HSE06 run on In2AlP2Sb in I-4m2, on the lattice of In2AlAs2Sb finished: calculated electronic band gap = 0.55 eV
r2SCAN run on Li2SbNbO6 in R-3, No. 148, +2% uniaxial strain along [11-20], other dimensions held finished: calculated electronic band gap = 3.26 eV
PBE run on ordered Sn0.25Si0.75O2 in C2/m, No. 12, +2% uniaxial strain along [010], other dimensions held finished: calculated electronic band gap = 2.75 eV
HSE06@PBE run on ordered In0.25Ga0.25Al0.5Sb in Cm, No. 8 finished: calculated electronic band gap = 0.92 eV